Computed values

Sr2Au3Ag4 (space group Fmmm), on the lattice of Sr2Pd3Ag4
functional: DFT (r2SCAN)
mean density of states in a window of roughly ±0.2 eV centred on E_F: 0.303 states/eV per atom

NbPt (space group Pm-3m, no. 221)
functional: vdW-DF-cx
mean density of states in a window of roughly ±0.2 eV centred on E_F: 1.513 states/eV per atom
mean magnitude of the group velocity on the Fermi surface: 4.472 10⁵ m/s